## rhombohedral IrV2C (#160), (11-20)-oriented surface, 7.1 Å thick
HSE06 results
calculated band gap E_g: 0.00 eV

## monoclinic ZnAgNiLa2 (#11), (001)-oriented surface, 6.9 Å thick
r2SCAN results
calculated band gap E_g: 0.00 eV

## Tl2Ga2S3Se (Pm)
HSE06 results
calculated band gap E_g: 1.92 eV

## rock-salt chromium nitride (#225)
HSE06 results
remark: not the ground state
calculated band gap E_g: 0.00 eV

## tetragonal Al5AgNi4 (#123), (110)-oriented surface, 6.1 Å thick
HSE06 results
calculated band gap E_g: 0.00 eV

## triclinic NbSe2Cl2 (#2), sheet, 1-layer-thick film
HSE12 results
calculated band gap E_g: 2.48 eV

## orthorhombic Au2RbPSe4 (#23), (010)-oriented surface, 4.0 Å thick
HISS results
calculated band gap E_g: 3.32 eV

## BaAgGaGe2 (I-4m2)
LDA results
calculated band gap E_g: 0.00 eV

## tetragonal niobium tetratelluride (#124), (100)-oriented surface, 13.0 Å thick
BEEF-vdW results
calculated band gap E_g: 0.00 eV
experimental value: bulk NbTe4 (P4/mcc): band gap 0 eV (metallic, no gap)

## NiSe, (110) film, about 9 Å thick, with S for the outermost Se
HSE12s results
calculated band gap E_g: 0.00 eV

## cubic PtNi3Rh4Ge4 (#215)
HSE06 results
calculated band gap E_g: 0.00 eV

## PoSe3 (Im-3m), (001) surface, 17.6 Å film
SCAN+rVV10 results
calculated band gap E_g: 0.00 eV

## tetragonal Ca2AsH (#129), (100)-oriented surface, 8.7 Å thick
HSE06 results
calculated band gap E_g: 1.97 eV

## ZrTa2C3 (C2/c), (010) surface, 4.8 Å film
HSE06 results
calculated band gap E_g: 0.00 eV

## tetragonal AlInSrTe4 (#125), (100)-oriented surface, 4.1 Å thick
HSE06 results
calculated band gap E_g: 2.49 eV

## monoclinic TcSrO3 (#12), (001)-oriented surface, 8.2 Å thick
HSE06 results
calculated band gap E_g: 0.50 eV

## HgF2 (Fm-3m)
r2SCAN+SOC results
calculated band gap E_g: 1.08 eV

## Co2PtNi3 (Amm2)
HSEsol results
calculated band gap E_g: 0.00 eV

## MgAu4Zn2Al (R-3m), (10-10) surface, 6.5 Å film
PBEsol results
calculated band gap E_g: 0.00 eV

## monoclinic AuK4Br2Cl (#10)
HSE06 results
calculated band gap E_g: 3.85 eV

## orthorhombic Pt2B (#58), (010)-oriented surface, 8.4 Å thick
HSE06 results
calculated band gap E_g: 0.00 eV

## NaSnF2Cl (P21/m), (010) surface, 9.9 Å film
HISS results
calculated band gap E_g: 5.17 eV

## monoclinic WNbS3Se (#6), sheet, 2L
HISS results
calculated band gap E_g: 0.00 eV

## cubic WRb2Br6 (#225), (111)-oriented surface, 17.9 Å thick
optB88-vdW results
calculated band gap E_g: 0.00 eV

## monoclinic Ba2SiO2S2 (#11), (010)-oriented surface, 9.1 Å thick
HSE06 results
calculated band gap E_g: 4.30 eV

## CsAu2F7 (C2/c), (001) surface, 6.3 Å film
HISS+SOC results
calculated band gap E_g: 5.24 eV

## TiPt2Zn2 (C2/m)
BEEF-vdW results
calculated band gap E_g: 0.00 eV

## hexagonal GaZnMg (#187)
HSEsol results
calculated band gap E_g: 0.00 eV

## RbTiSe2 (C2/c)
HSE06 results
calculated band gap E_g: 1.88 eV

## AuIn (Cmcm), (001) surface, 10.7 Å film
HSE06 results
calculated band gap E_g: 0.00 eV
experimental value: bulk AuIn (phase not stated): band gap 0 eV (a metal, no gap)

## InSnBi (I4mm)
HSE06 results
calculated band gap E_g: 0.00 eV

## tetragonal ZnNi2Y3 (#123), (101)-oriented surface, 6.5 Å thick
HSE06 results
calculated band gap E_g: 0.00 eV